Calculated properties

[transition-state theory on optB88-vdW//r²SCAN+rVV10 (no better than guessing on published processes)] clean (111) surface of platinum in comparison with amorphous SiO2 bearing 4.1 OH per square nanometer, initial uptake of MoCl5 after the inhibitor acetylacetone (enol) (100 Pa; a full layer wherever it stays), precursor pressure of 10 Pa (remark: r2SCAN+rVV10 missed its lab check on sticking probabilities; first steps on ideal surfaces, not a film's selectivity; one patch of a glass that a learned potential made; the slab has a lower form; this approach missed its lab check on selectivity; uptake on SiO2 may be too low): log10 of the Pt(111)/SiO2 uptake rate ratio at 250 °C = -4.6, log10 of the Pt(111)/SiO2 uptake rate ratio at 400 °C = -4.3, log10 of the Pt(111)/SiO2 uptake rate ratio at 550 °C = -3.8